Relaxed structures from a DFT study of the etch step (*N)2(*NH)Si(SH) + HF(g) + H2O(g) → (*N)2SiF(SH) + *NH2 + H2O(g) (HF breaking the Si-N back bond (to *NH), with H2O as the proton's relay) on β-Si3N4(0001) with 6.0 NH2 and 6.0 NH per nm²

They can include metastable forms, forms that only their symmetry keeps from distorting, and reference structures, such as a clean host or a free molecule. Many lattices were held, and may come from another functional. Learned potentials proposed many of the starting structures, and made any amorphous part.

A slab (1 F, 47 H, 68 N, 1 O, 1 S and 45 Si atoms), relaxed in r2SCAN+rVV10 with the first 60 atoms held:
163
Lattice="13.1581 0 0 -6.5791 11.3953 0 0 0 25" pbc="T T F"
H 10.907 0.976 6
H 6.859 1.361 6
H 1.971 1.461 6
H 4.328 4.775 6
H 0.28 5.159 6
H 8.55 5.26 6
H -2.251 8.573 6
H 6.859 8.958 6
H 1.971 9.058 6
H 4.546 1.866 6.36
H -0.657 2.727 6.36
H 9.269 3.005 6.359
H -2.033 5.664 6.36
H 5.922 6.525 6.36
H 2.689 6.803 6.359
H 4.546 9.463 6.36
H -0.657 10.323 6.36
H -3.89 10.602 6.359
N 8.772 0 7.197
Si 10.487 0.212 7.197
Si 7.731 1.379 7.197
Si 1.52 2.207 7.197
N -0.203 2.392 7.197
N 4.609 2.426 7.197
N 8.752 2.779 7.197
N 2.193 3.798 7.197
Si 3.908 4.011 7.197
Si 1.152 5.177 7.197
Si 8.099 6.006 7.197
N -1.97 6.225 7.197
N 6.376 6.191 7.197
N 2.173 6.577 7.197
N -4.386 7.597 7.197
Si -2.672 7.809 7.197
Si 7.731 8.975 7.197
Si 1.52 9.804 7.197
N -0.203 9.989 7.197
N 4.609 10.023 7.197
N -4.406 10.375 7.197
N 4.386 0 8.649
N 10.985 1.02 8.649
N 1.97 1.372 8.649
N 6.783 1.406 8.649
Si 5.059 1.591 8.649
Si -1.152 2.42 8.649
Si 9.251 3.586 8.649
N -2.193 3.799 8.649
N 4.406 4.818 8.649
N 0.203 5.205 8.649
N 8.549 5.171 8.649
Si -1.52 5.389 8.649
Si 5.427 6.218 8.649
Si 2.672 7.384 8.649
N 4.386 7.597 8.649
N -2.173 8.617 8.649
N 1.97 8.969 8.649
N 6.782 9.003 8.649
Si 5.059 9.188 8.649
Si -1.152 10.017 8.649
Si -3.908 11.183 8.649
Si 10.491 0.204 10.11
Si 7.731 1.385 10.101
N -0.209 2.374 10.114
N 4.617 2.42 10.08
N 8.73 2.794 10.087
Si 3.914 4.008 10.095
Si 1.155 5.177 10.107
Si 8.082 6.019 10.092
N -1.949 6.235 10.08
N 6.361 6.21 10.084
N 2.176 6.581 10.089
N -4.384 7.599 10.119
Si -2.665 7.805 10.1
Si 7.728 8.975 10.098
Si 1.51 9.792 10.108
N -0.212 9.979 10.093
N 4.611 10.012 10.091
N -4.407 10.376 10.085
N 2.186 11.392 10.14
Si 1.529 2.19 10.175
N 2.203 3.793 10.163
Si 5.065 1.548 11.493
Si -1.236 2.465 11.522
Si 9.211 3.634 11.524
N 10.897 3.853 11.513
N 4.438 4.828 11.533
N 0.211 5.177 11.55
Si -1.504 5.4 11.53
Si 5.421 6.248 11.539
N 6.78 8.986 11.544
Si 5.062 9.181 11.548
Si -3.889 11.146 11.536
N 10.981 1.011 11.566
N 2.085 1.37 11.629
N 6.786 1.448 11.573
N 8.486 5.19 11.555
Si 2.639 7.36 11.572
N 4.359 7.6 11.65
N -2.179 8.594 11.557
N 1.938 8.95 11.567
Si -1.15 9.97 11.553
N -2.168 11.362 11.613
N 4.392 2.419 12.855
N 8.752 2.764 12.928
N -1.987 6.271 12.912
N 6.406 6.261 12.933
N 2.161 6.382 12.903
N -0.144 10.014 12.937
N 4.568 10.042 12.927
N -4.397 10.284 12.903
Si 7.759 1.382 13.012
N -0.443 2.808 12.976
Si 3.931 4.131 13.008
Si 1.108 4.98 13.036
Si 8.098 6.033 13.008
Si -2.686 7.822 13.043
Si 7.714 8.958 13.012
Si 1.552 9.811 13.024
Si 10.5 0.217 13.054
N 8.775 0.013 13.159
N 8.766 7.599 13.157
Si 2.459 1.982 13.275
N 2.28 3.713 13.283
H -0.02 2.037 13.461
H -1.134 3.2 13.609
H 6.085 6.972 13.594
H 4.189 9.409 13.63
H 4.945 2.125 13.66
H 9.423 2.9 13.68
H -2.152 5.669 13.709
H 2.829 6.472 13.666
H -0.575 10.566 13.672
H -4 10.643 13.771
F 1.173 1.298 14.104
N 6.771 1.468 14.446
N 4.528 4.821 14.441
N 6.734 8.896 14.431
N 2.11 8.974 14.418
N 0.2 5.173 14.529
H 5.451 5.221 14.506
N 8.558 5.208 14.48
N -2.167 8.49 14.533
N 11.051 0.821 14.554
H 1.772 8.046 14.625
H -1.185 8.728 14.591
H 6.083 9.655 14.583
H 12.049 0.728 14.709
H 8.052 4.349 14.66
H -0.097 6.132 14.686
H 6.614 2.397 14.822
H 4.704 0.94 14.947
H 10.77 1.723 14.927
H 10.162 4.435 15.043
H -2.713 9.225 14.965
S 3.373 0.956 15.14
H -1.428 4.306 15.131
H 7.098 0.879 15.203
O 10.889 3.815 15.27
H 4.14 4.485 15.311
H 0.769 4.877 15.317
H 8.456 5.833 15.274
H 7.261 8.707 15.276
H 2.281 9.519 15.252

A slab (1 F, 47 H, 68 N, 1 O, 1 S and 45 Si atoms), relaxed in r2SCAN+rVV10 with the first 60 atoms held:
163
Lattice="13.1581 0 0 -6.5791 11.3953 0 0 0 25" pbc="T T F"
H 10.907 0.976 6
H 6.859 1.361 6
H 1.971 1.461 6
H 4.328 4.775 6
H 0.28 5.159 6
H 8.55 5.26 6
H -2.251 8.573 6
H 6.859 8.958 6
H 1.971 9.058 6
H 4.546 1.866 6.36
H -0.657 2.727 6.36
H 9.269 3.005 6.359
H -2.033 5.664 6.36
H 5.922 6.525 6.36
H 2.689 6.803 6.359
H 4.546 9.463 6.36
H -0.657 10.323 6.36
H -3.89 10.602 6.359
N 8.772 0 7.197
Si 10.487 0.212 7.197
Si 7.731 1.379 7.197
Si 1.52 2.207 7.197
N -0.203 2.392 7.197
N 4.609 2.426 7.197
N 8.752 2.779 7.197
N 2.193 3.798 7.197
Si 3.908 4.011 7.197
Si 1.152 5.177 7.197
Si 8.099 6.006 7.197
N -1.97 6.225 7.197
N 6.376 6.191 7.197
N 2.173 6.577 7.197
N -4.386 7.597 7.197
Si -2.672 7.809 7.197
Si 7.731 8.975 7.197
Si 1.52 9.804 7.197
N -0.203 9.989 7.197
N 4.609 10.023 7.197
N -4.406 10.375 7.197
N 4.386 0 8.649
N 10.985 1.02 8.649
N 1.97 1.372 8.649
N 6.783 1.406 8.649
Si 5.059 1.591 8.649
Si -1.152 2.42 8.649
Si 9.251 3.586 8.649
N -2.193 3.799 8.649
N 4.406 4.818 8.649
N 0.203 5.205 8.649
N 8.549 5.171 8.649
Si -1.52 5.389 8.649
Si 5.427 6.218 8.649
Si 2.672 7.384 8.649
N 4.386 7.597 8.649
N -2.173 8.617 8.649
N 1.97 8.969 8.649
N 6.782 9.003 8.649
Si 5.059 9.188 8.649
Si -1.152 10.017 8.649
Si -3.908 11.183 8.649
Si 10.491 0.198 10.099
Si 7.739 1.388 10.1
Si 1.509 2.206 10.103
N -0.217 2.388 10.095
N 4.615 2.412 10.095
N 8.76 2.789 10.092
N 2.193 3.797 10.131
Si 3.915 3.999 10.101
Si 1.16 5.189 10.1
Si 8.085 6.009 10.101
N -1.961 6.211 10.095
N 6.36 6.192 10.091
N 2.18 6.591 10.095
N -4.384 7.599 10.126
Si -2.664 7.798 10.105
Si 7.739 8.987 10.102
Si 1.505 9.804 10.101
N -0.219 9.987 10.094
N 4.622 10.012 10.096
N -4.401 10.393 10.095
N 2.193 11.393 10.129
Si -1.174 2.408 11.543
N 8.528 5.177 11.549
N 10.982 1.005 11.553
N 1.956 1.373 11.567
N 6.795 1.408 11.552
Si 5.078 1.582 11.552
Si 9.237 3.607 11.551
N 10.96 3.797 11.649
N 4.408 4.805 11.551
N 0.213 5.215 11.556
Si -1.51 5.385 11.557
Si 5.418 6.21 11.553
Si 2.673 7.407 11.552
N 4.389 7.603 11.645
N -2.161 8.591 11.561
N 1.953 8.976 11.556
N 6.799 9.015 11.557
Si 5.083 9.189 11.56
Si -1.161 9.999 11.558
Si -3.909 11.189 11.561
N -2.191 11.392 11.647
N -0.161 2.409 12.921
N 4.57 2.458 12.928
N 8.736 2.721 12.919
N -2.003 6.24 12.947
N 6.417 6.21 12.932
N 2.185 6.528 12.933
N -0.154 10.019 12.938
N 4.57 10.06 12.941
N -4.394 10.302 12.934
Si 10.472 0.232 13.015
Si 7.717 1.359 13.019
Si 1.529 2.228 13.012
Si 3.908 4.03 13.017
Si 1.155 5.171 13.003
Si 8.111 5.996 13.028
Si -2.675 7.814 13.029
Si 7.732 8.94 13.02
Si 1.539 9.805 13.022
N 8.772 0.001 13.187
N 2.197 3.806 13.159
N 8.78 7.579 13.166
H -2.416 5.611 13.638
H 2.946 6.473 13.613
H 6.08 6.878 13.627
H 4.157 9.426 13.627
H -3.642 10.253 13.625
H -0.504 10.685 13.627
H 4.27 1.831 13.671
H 9.434 2.771 13.655
H -0.541 2.987 13.661
N 6.729 1.297 14.432
N 4.328 4.919 14.433
N 8.63 5.159 14.422
N -2.237 8.705 14.439
N 6.736 8.867 14.425
N 2.107 8.975 14.425
N 10.946 1.116 14.454
N 0.195 5.179 14.466
H -0.4 6.002 14.541
H -1.255 8.928 14.538
H 11.951 1.141 14.604
H 6.105 2.069 14.619
H 8.259 4.249 14.645
H 5.305 5.139 14.578
H 1.808 8.018 14.555
H 6.072 9.611 14.587
H 1.597 0.154 14.667
S 2.026 1.401 14.935
H -1.008 4.124 15.241
H 8.92 5.68 15.239
H 10.512 0.7 15.274
H 7.203 1 15.275
H 11.023 3.02 15.33
H 3.898 4.578 15.284
H 0.81 5.138 15.276
H -2.586 8.277 15.291
H 7.217 8.601 15.275
H 2.038 9.501 15.287
O -1.728 3.757 15.821
H -2.378 5.05 16.244
F -2.646 5.964 16.478

A slab (1 F, 47 H, 68 N, 1 O, 1 S and 45 Si atoms), relaxed in r2SCAN+rVV10 with the first 60 atoms held:
163
Lattice="13.1581 0 0 -6.5791 11.3953 0 0 0 25" pbc="T T F"
H 10.907 0.976 6
H 6.859 1.361 6
H 1.971 1.461 6
H 4.328 4.775 6
H 0.28 5.159 6
H 8.55 5.26 6
H -2.251 8.573 6
H 6.859 8.958 6
H 1.971 9.058 6
H 4.546 1.866 6.36
H -0.657 2.727 6.36
H 9.269 3.005 6.359
H -2.033 5.664 6.36
H 5.922 6.525 6.36
H 2.689 6.803 6.359
H 4.546 9.463 6.36
H -0.657 10.323 6.36
H -3.89 10.602 6.359
N 8.772 0 7.197
Si 10.487 0.212 7.197
Si 7.731 1.379 7.197
Si 1.52 2.207 7.197
N -0.203 2.392 7.197
N 4.609 2.426 7.197
N 8.752 2.779 7.197
N 2.193 3.798 7.197
Si 3.908 4.011 7.197
Si 1.152 5.177 7.197
Si 8.099 6.006 7.197
N -1.97 6.225 7.197
N 6.376 6.191 7.197
N 2.173 6.577 7.197
N -4.386 7.597 7.197
Si -2.672 7.809 7.197
Si 7.731 8.975 7.197
Si 1.52 9.804 7.197
N -0.203 9.989 7.197
N 4.609 10.023 7.197
N -4.406 10.375 7.197
N 4.386 0 8.649
N 10.985 1.02 8.649
N 1.97 1.372 8.649
N 6.783 1.406 8.649
Si 5.059 1.591 8.649
Si -1.152 2.42 8.649
Si 9.251 3.586 8.649
N -2.193 3.799 8.649
N 4.406 4.818 8.649
N 0.203 5.205 8.649
N 8.549 5.171 8.649
Si -1.52 5.389 8.649
Si 5.427 6.218 8.649
Si 2.672 7.384 8.649
N 4.386 7.597 8.649
N -2.173 8.617 8.649
N 1.97 8.969 8.649
N 6.782 9.003 8.649
Si 5.059 9.188 8.649
Si -1.152 10.017 8.649
Si -3.908 11.183 8.649
Si 10.493 0.198 10.099
Si 7.74 1.388 10.102
Si 1.507 2.206 10.102
N -0.219 2.387 10.095
N 4.618 2.411 10.096
N 8.761 2.791 10.097
N 2.192 3.795 10.125
Si 3.913 3.997 10.099
Si 1.159 5.188 10.101
Si 8.086 6.009 10.103
N -1.961 6.213 10.095
N 6.36 6.191 10.091
N 2.178 6.591 10.094
N -4.385 7.6 10.124
Si -2.666 7.799 10.102
Si 7.738 8.988 10.101
Si 1.505 9.804 10.102
N -0.219 9.99 10.094
N 4.62 10.011 10.095
N -4.401 10.393 10.094
N 2.195 11.394 10.132
Si -1.171 2.416 11.548
N 4.405 4.802 11.549
Si 5.413 6.205 11.548
N 4.386 0 11.648
N 10.989 1.005 11.558
N 1.949 1.372 11.567
N 6.8 1.405 11.556
Si 5.081 1.584 11.554
Si 9.24 3.615 11.553
N -2.196 3.803 11.647
N 0.218 5.212 11.553
N 8.531 5.184 11.556
Si -1.5 5.39 11.556
Si 2.664 7.4 11.555
N 4.382 7.594 11.64
N -2.167 8.6 11.555
N 1.951 8.975 11.558
N 6.794 9.015 11.554
Si 5.077 9.176 11.552
Si -1.163 10.003 11.556
Si -3.911 11.191 11.56
N -0.172 2.423 12.937
N 4.577 2.46 12.932
N 8.74 2.725 12.921
N 6.413 6.206 12.923
N -1.993 6.26 12.937
N 2.166 6.532 12.94
N -0.157 10.021 12.937
N 4.551 10.037 12.932
N -4.402 10.308 12.933
Si 10.47 0.215 13.002
Si 7.722 1.363 13.025
Si 1.522 2.234 13.006
Si 3.905 4.03 13.016
Si 1.14 5.169 13.023
Si 8.104 6.004 13.036
Si -2.678 7.823 13.022
Si 7.726 8.943 13.017
Si 1.533 9.803 13.023
N 2.198 3.805 13.15
N 8.774 0 13.194
N -4.379 7.588 13.165
H -0.487 3.122 13.613
H 2.921 6.485 13.627
H 6.061 6.847 13.634
H 4.123 9.4 13.606
H -3.649 10.26 13.623
H -0.512 10.677 13.633
H 4.275 1.832 13.674
H 9.338 2.894 13.721
H -2.291 5.638 13.683
H 12.055 1.176 14.396
N 6.741 1.31 14.443
N 4.327 4.92 14.43
N 0.167 5.041 14.431
N -2.245 8.721 14.431
N 6.728 8.87 14.42
N 2.094 8.974 14.432
N 11.051 1.005 14.476
N 8.532 5.217 14.48
H 6.118 2.086 14.619
H 5.305 5.116 14.598
H 1.779 8.021 14.559
H -1.258 8.899 14.564
H 6.051 9.602 14.576
H 1.58 0.157 14.674
H 8.258 4.281 14.724
H -0.503 5.743 14.707
S 2.02 1.401 14.935
H 10.915 0.334 15.233
H 0.61 4.623 15.238
H 9.11 5.652 15.181
H 7.24 1.05 15.284
H 3.858 4.618 15.274
H -2.652 8.346 15.281
H 7.193 8.586 15.272
H 1.994 9.505 15.288
H 10.585 2.356 15.354
O 10.264 3.092 15.982
H -2.405 4.528 16.059
F -2.208 5.477 16.181
H 10.286 2.709 16.864

A slab (1 F, 47 H, 68 N, 1 O, 1 S and 45 Si atoms), relaxed in r2SCAN+rVV10 with the first 60 atoms held:
163
Lattice="13.1581 0 0 -6.5791 11.3953 0 0 0 25" pbc="T T F"
H 10.907 0.976 6
H 6.859 1.361 6
H 1.971 1.461 6
H 4.328 4.775 6
H 0.28 5.159 6
H 8.55 5.26 6
H -2.251 8.573 6
H 6.859 8.958 6
H 1.971 9.058 6
H 4.546 1.866 6.36
H -0.657 2.727 6.36
H 9.269 3.005 6.359
H -2.033 5.664 6.36
H 5.922 6.525 6.36
H 2.689 6.803 6.359
H 4.546 9.463 6.36
H -0.657 10.323 6.36
H -3.89 10.602 6.359
N 8.772 0 7.197
Si 10.487 0.212 7.197
Si 7.731 1.379 7.197
Si 1.52 2.207 7.197
N -0.203 2.392 7.197
N 4.609 2.426 7.197
N 8.752 2.779 7.197
N 2.193 3.798 7.197
Si 3.908 4.011 7.197
Si 1.152 5.177 7.197
Si 8.099 6.006 7.197
N -1.97 6.225 7.197
N 6.376 6.191 7.197
N 2.173 6.577 7.197
N -4.386 7.597 7.197
Si -2.672 7.809 7.197
Si 7.731 8.975 7.197
Si 1.52 9.804 7.197
N -0.203 9.989 7.197
N 4.609 10.023 7.197
N -4.406 10.375 7.197
N 4.386 0 8.649
N 10.985 1.02 8.649
N 1.97 1.372 8.649
N 6.783 1.406 8.649
Si 5.059 1.591 8.649
Si -1.152 2.42 8.649
Si 9.251 3.586 8.649
N -2.193 3.799 8.649
N 4.406 4.818 8.649
N 0.203 5.205 8.649
N 8.549 5.171 8.649
Si -1.52 5.389 8.649
Si 5.427 6.218 8.649
Si 2.672 7.384 8.649
N 4.386 7.597 8.649
N -2.173 8.617 8.649
N 1.97 8.969 8.649
N 6.782 9.003 8.649
Si 5.059 9.188 8.649
Si -1.152 10.017 8.649
Si -3.908 11.183 8.649
Si 10.491 0.198 10.099
Si 7.739 1.389 10.102
Si 1.509 2.208 10.103
N -0.218 2.388 10.095
N 4.618 2.413 10.095
N 8.761 2.791 10.096
N 2.192 3.797 10.127
Si 3.913 3.999 10.101
Si 1.159 5.189 10.101
Si 8.084 6.008 10.102
N -1.963 6.211 10.093
N 6.36 6.189 10.094
N 2.178 6.591 10.094
N -4.385 7.598 10.129
Si -2.664 7.798 10.102
Si 7.739 8.987 10.101
Si 1.505 9.803 10.102
N -0.218 9.989 10.093
N 4.618 10.01 10.094
N -4.4 10.392 10.093
N 2.193 11.394 10.13
Si -1.171 2.408 11.546
N 4.389 0.001 11.646
N 10.984 1.003 11.555
N 1.957 1.375 11.564
N 6.799 1.416 11.558
Si 5.079 1.587 11.555
Si 9.242 3.608 11.555
N 4.406 4.801 11.554
N 0.213 5.216 11.553
N 8.529 5.178 11.555
Si -1.506 5.389 11.556
Si 5.415 6.204 11.555
Si 2.666 7.401 11.556
N 4.384 7.594 11.643
N -2.166 8.6 11.554
N 1.952 8.975 11.557
N 6.794 9.014 11.553
Si 5.076 9.178 11.552
Si -1.161 10.004 11.556
Si -3.908 11.193 11.555
N -2.195 3.8 11.653
N -0.162 2.399 12.924
N 4.569 2.461 12.932
N 8.748 2.726 12.933
N 6.417 6.21 12.935
N -2.013 6.256 12.935
N 2.17 6.527 12.939
N -0.154 10.02 12.937
N 4.558 10.042 12.931
N -4.399 10.308 12.926
Si 10.475 0.217 13.01
Si 7.722 1.364 13.026
Si 1.529 2.223 13.014
Si 3.899 4.031 13.021
Si 1.14 5.167 13.015
Si 8.111 6.005 13.026
Si -2.683 7.826 13.018
Si 7.722 8.951 13.016
Si 1.538 9.805 13.023
N 8.775 0.003 13.189
N 2.19 3.804 13.158
N 8.772 7.593 13.175
H -2.432 5.628 13.621
H 2.928 6.475 13.622
H 6.071 6.872 13.63
H 4.137 9.409 13.613
H -3.648 10.267 13.616
H -0.503 10.689 13.625
H 4.267 1.833 13.674
H 9.452 2.772 13.665
H -0.521 2.998 13.66
N 6.732 1.299 14.436
N 4.316 4.922 14.434
N 0.143 5.137 14.438
N 8.669 5.19 14.426
N -2.246 8.729 14.421
N 6.725 8.887 14.421
N 2.105 8.978 14.428
N 10.997 1.044 14.467
H 12.01 1.034 14.571
H 6.105 2.07 14.619
H 8.381 4.248 14.638
H 5.292 5.124 14.602
H -0.384 5.991 14.59
H 1.81 8.021 14.564
H -1.269 8.942 14.567
H 6.044 9.621 14.56
H 1.588 0.151 14.653
S 2.022 1.393 14.935
H -1.368 4.135 15.062
H 11.082 2.749 15.248
H 10.589 0.585 15.278
H 7.212 1.015 15.28
H 3.847 4.621 15.279
H 0.639 4.875 15.288
H 8.818 5.734 15.263
H -2.696 8.442 15.28
H 7.203 8.654 15.281
H 2.045 9.507 15.288
O -1.901 3.607 15.698
H -0.735 3.646 16.751
F 0.064 3.856 17.253

A slab (1 F, 47 H, 68 N, 1 O, 1 S and 45 Si atoms), relaxed in r2SCAN+rVV10 with the first 60 atoms held:
163
Lattice="13.1581 0 0 -6.5791 11.3953 0 0 0 25" pbc="T T F"
H 10.907 0.976 6
H 6.859 1.361 6
H 1.971 1.461 6
H 4.328 4.775 6
H 0.28 5.159 6
H 8.55 5.26 6
H -2.251 8.573 6
H 6.859 8.958 6
H 1.971 9.058 6
H 4.546 1.866 6.36
H -0.657 2.727 6.36
H 9.269 3.005 6.359
H -2.033 5.664 6.36
H 5.922 6.525 6.36
H 2.689 6.803 6.359
H 4.546 9.463 6.36
H -0.657 10.323 6.36
H -3.89 10.602 6.359
N 8.772 0 7.197
Si 10.487 0.212 7.197
Si 7.731 1.379 7.197
Si 1.52 2.207 7.197
N -0.203 2.392 7.197
N 4.609 2.426 7.197
N 8.752 2.779 7.197
N 2.193 3.798 7.197
Si 3.908 4.011 7.197
Si 1.152 5.177 7.197
Si 8.099 6.006 7.197
N -1.97 6.225 7.197
N 6.376 6.191 7.197
N 2.173 6.577 7.197
N -4.386 7.597 7.197
Si -2.672 7.809 7.197
Si 7.731 8.975 7.197
Si 1.52 9.804 7.197
N -0.203 9.989 7.197
N 4.609 10.023 7.197
N -4.406 10.375 7.197
N 4.386 0 8.649
N 10.985 1.02 8.649
N 1.97 1.372 8.649
N 6.783 1.406 8.649
Si 5.059 1.591 8.649
Si -1.152 2.42 8.649
Si 9.251 3.586 8.649
N -2.193 3.799 8.649
N 4.406 4.818 8.649
N 0.203 5.205 8.649
N 8.549 5.171 8.649
Si -1.52 5.389 8.649
Si 5.427 6.218 8.649
Si 2.672 7.384 8.649
N 4.386 7.597 8.649
N -2.173 8.617 8.649
N 1.97 8.969 8.649
N 6.782 9.003 8.649
Si 5.059 9.188 8.649
Si -1.152 10.017 8.649
Si -3.908 11.183 8.649
Si 10.491 0.198 10.099
Si 7.738 1.389 10.103
Si 1.509 2.208 10.103
N -0.218 2.388 10.094
N 4.618 2.413 10.096
N 8.761 2.792 10.096
N 2.192 3.797 10.128
Si 3.914 3.999 10.102
Si 1.159 5.189 10.101
Si 8.084 6.008 10.102
N -1.963 6.211 10.093
N 6.36 6.189 10.094
N 2.179 6.591 10.094
N -4.386 7.598 10.129
Si -2.665 7.798 10.102
Si 7.738 8.987 10.101
Si 1.505 9.803 10.102
N -0.218 9.989 10.094
N 4.618 10.01 10.094
N -4.4 10.392 10.093
N 2.193 11.394 10.131
Si -1.171 2.409 11.546
N 4.389 0.001 11.647
N 10.985 1.004 11.555
N 1.956 1.374 11.564
N 6.799 1.417 11.558
Si 5.079 1.587 11.556
Si 9.242 3.608 11.555
N 4.406 4.801 11.554
N 0.213 5.216 11.553
N 8.529 5.177 11.555
Si -1.506 5.39 11.556
Si 5.415 6.204 11.556
Si 2.666 7.401 11.556
N 4.384 7.594 11.644
N -2.166 8.601 11.554
N 1.953 8.975 11.557
N 6.793 9.014 11.553
Si 5.075 9.179 11.552
Si -1.161 10.005 11.556
Si -3.908 11.193 11.555
N -2.195 3.8 11.653
N -0.162 2.402 12.924
N 4.568 2.46 12.933
N 8.75 2.725 12.933
N 6.417 6.21 12.936
N -2.013 6.257 12.934
N 2.17 6.527 12.939
N -0.154 10.02 12.937
N 4.557 10.042 12.932
N -4.399 10.308 12.925
Si 10.475 0.218 13.009
Si 7.722 1.364 13.026
Si 1.528 2.223 13.013
Si 3.898 4.031 13.022
Si 1.14 5.167 13.015
Si 8.111 6.005 13.025
Si -2.683 7.827 13.019
Si 7.722 8.951 13.016
Si 1.538 9.805 13.023
N 8.775 0.003 13.19
N 2.189 3.804 13.157
N 8.772 7.593 13.176
H -2.433 5.629 13.621
H 2.93 6.472 13.621
H 6.073 6.875 13.63
H 4.134 9.408 13.612
H -3.647 10.267 13.615
H -0.502 10.69 13.624
H 4.265 1.832 13.674
H 9.457 2.765 13.662
H -0.517 3.012 13.652
N 6.732 1.299 14.436
N 4.313 4.923 14.434
N 0.141 5.135 14.436
N 8.676 5.187 14.423
N -2.247 8.73 14.42
N 6.724 8.887 14.42
N 2.104 8.978 14.427
N 10.999 1.048 14.463
H 12.013 1.05 14.557
H 6.104 2.069 14.618
H 8.381 4.246 14.63
H 5.288 5.129 14.601
H -0.386 5.989 14.586
H 1.812 8.019 14.56
H -1.271 8.946 14.571
H 6.041 9.619 14.556
H 1.588 0.152 14.653
S 2.017 1.395 14.936
H -1.373 4.136 15.081
H 10.605 0.582 15.277
H 7.215 1.019 15.281
H 11.085 2.749 15.264
H 3.845 4.621 15.28
H 0.638 4.874 15.286
H 8.803 5.733 15.263
H -2.707 8.458 15.279
H 7.202 8.66 15.282
H 2.04 9.505 15.289
O -1.89 3.6 15.723
H -0.702 3.626 16.751
F 0.109 3.829 17.237

A slab (1 F, 45 H, 68 N, 1 S and 45 Si atoms), relaxed in r2SCAN+rVV10 with the first 60 atoms held:
160
Lattice="13.1581 0 0 -6.5791 11.3953 0 0 0 25" pbc="T T F"
H 10.907 0.976 6
H 6.859 1.361 6
H 1.971 1.461 6
H 4.328 4.775 6
H 0.28 5.159 6
H 8.55 5.26 6
H -2.251 8.573 6
H 6.859 8.958 6
H 1.971 9.058 6
H 4.546 1.866 6.36
H -0.657 2.727 6.36
H 9.269 3.005 6.359
H -2.033 5.664 6.36
H 5.922 6.525 6.36
H 2.689 6.803 6.359
H 4.546 9.463 6.36
H -0.657 10.323 6.36
H -3.89 10.602 6.359
N 8.772 0 7.197
Si 10.487 0.212 7.197
Si 7.731 1.379 7.197
Si 1.52 2.207 7.197
N -0.203 2.392 7.197
N 4.609 2.426 7.197
N 8.752 2.779 7.197
N 2.193 3.798 7.197
Si 3.908 4.011 7.197
Si 1.152 5.177 7.197
Si 8.099 6.006 7.197
N -1.97 6.225 7.197
N 6.376 6.191 7.197
N 2.173 6.577 7.197
N -4.386 7.597 7.197
Si -2.672 7.809 7.197
Si 7.731 8.975 7.197
Si 1.52 9.804 7.197
N -0.203 9.989 7.197
N 4.609 10.023 7.197
N -4.406 10.375 7.197
N 4.386 0 8.649
N 10.985 1.02 8.649
N 1.97 1.372 8.649
N 6.783 1.406 8.649
Si 5.059 1.591 8.649
Si -1.152 2.42 8.649
Si 9.251 3.586 8.649
N -2.193 3.799 8.649
N 4.406 4.818 8.649
N 0.203 5.205 8.649
N 8.549 5.171 8.649
Si -1.52 5.389 8.649
Si 5.427 6.218 8.649
Si 2.672 7.384 8.649
N 4.386 7.597 8.649
N -2.173 8.617 8.649
N 1.97 8.969 8.649
N 6.782 9.003 8.649
Si 5.059 9.188 8.649
Si -1.152 10.017 8.649
Si -3.908 11.183 8.649
N 8.757 0.003 10.139
Si 10.482 0.203 10.1
Si 7.725 1.395 10.104
N -0.214 2.368 10.11
N 4.605 2.411 10.083
N 8.744 2.792 10.09
N 2.202 3.792 10.14
Si 3.912 4.004 10.092
Si 1.16 5.174 10.101
Si 8.089 6.013 10.096
N -1.961 6.213 10.088
N 6.37 6.215 10.079
N 2.181 6.584 10.093
N -4.383 7.6 10.132
Si -2.663 7.791 10.098
Si 7.734 8.983 10.097
Si 1.509 9.8 10.102
N -0.213 9.976 10.091
N 4.611 10.014 10.091
N -4.413 10.388 10.081
Si 1.527 2.187 10.189
Si 5.037 1.53 11.496
Si -1.207 2.427 11.541
Si 9.229 3.611 11.543
N 4.474 4.812 11.528
N 0.212 5.189 11.547
Si -1.501 5.384 11.546
Si 5.438 6.246 11.537
N 6.789 9.01 11.549
Si -1.156 9.96 11.544
Si -3.906 11.17 11.536
N 10.96 1.006 11.558
N 6.76 1.449 11.566
N 10.934 3.819 11.594
N 8.509 5.173 11.552
Si 2.659 7.39 11.558
N 4.379 7.607 11.646
N -2.152 8.563 11.556
N 1.946 8.969 11.559
Si 5.069 9.195 11.555
N -2.18 11.342 11.609
N 2.06 1.378 11.659
N 4.33 2.348 12.885
N 8.741 2.731 12.93
N -1.996 6.234 12.941
N 6.433 6.265 12.921
N 2.164 6.487 12.921
N -0.164 9.991 12.934
N 4.55 10.066 12.931
N -4.34 10.231 12.878
Si 10.446 0.233 13.024
Si 7.711 1.375 13.016
N -0.299 2.503 12.955
Si 3.955 4.125 13.001
Si 1.15 5.09 13.006
Si 8.119 5.999 13.02
Si -2.671 7.799 13.024
Si 7.733 8.929 13.002
Si 1.529 9.795 13.022
N 2.274 3.819 13.121
N 8.732 -0.001 13.177
N -4.373 7.573 13.185
Si 2.453 2.116 13.35
H 0.006 1.628 13.364
H 9.505 2.675 13.606
H -2.383 5.597 13.637
H 6.11 6.966 13.592
H 4.192 9.429 13.641
H -3.631 10.235 13.608
H 4.872 2.031 13.697
H -0.625 3.136 13.677
H 2.872 6.513 13.653
H -0.609 10.523 13.674
N 6.679 1.471 14.413
N 4.553 4.845 14.419
N 0.185 5.043 14.434
N 8.658 5.16 14.426
N -2.219 8.686 14.439
N 6.72 8.872 14.402
N 2.081 8.966 14.428
N 10.816 1.097 14.476
H 5.496 5.201 14.45
H 6.129 9.685 14.532
H 8.398 4.195 14.562
H -0.43 5.822 14.621
H 1.762 8.02 14.587
S 1.349 0.656 14.671
H -1.234 8.763 14.652
H 11.781 1.201 14.76
H 6.534 2.391 14.814
F 3.201 2.431 14.954
H 6.848 0.813 15.161
H 10.26 0.779 15.261
H 4.247 4.373 15.259
H 0.682 4.744 15.264
H 8.624 5.691 15.286
H -2.751 8.452 15.267
H 7.249 8.709 15.251
H 2.113 9.502 15.284
H 1.236 1.606 15.623
